First-principles data

MEAM (force field) run on Co₇Mn (Fm3̄m, #225), +1% (001) biaxial strain finished: volume = 11 Å³ per atom